First-principles data

crystal; symmetry; system; theory; result
monoclinic AlIn5As6; #5; neutral antisite arsenic on the indium sublattice (site 4 of 5), 36-atom simulation cell; hybrid DFT (HSE06); theoretical gap between the highest occupied and lowest unoccupied levels 0.067 eV
orthorhombic Hf4SiN2; #63; -; MS-B86bl; density of states within about 0.4 eV of the Fermi energy 0.359 states/eV per atom